Computed values

Within r2SCAN, a neutral Sb-on-S antisite (next to 3 Mo and 1 Sb) in Mo<sub>6</sub>S<sub>8</sub>Sb in No. 148 (vs. pure elements, 30 atoms/cell) (remark: doubtful: it includes the strain energy of another functional's geometry) is found to have a defect formation energy of 3.5 eV.